Simulation summary

When Zr6Ru7Ga17 (Fm-3m) is calculated with r²SCAN, the theoretical band gap is 0.00 eV.

We ran r²SCAN on the (110) surface of ZrRh2Cu (P4/mmm) and found that its workfunction is 4.21 eV.